TiMg [Pm-3m] by DFT-PBEsol => DOS near E<sub>F</sub> (about ±0.2 eV) 0.841 states/eV per atom, Fermi-surface average of v<sub>F</sub> 2.055 10⁵ m/s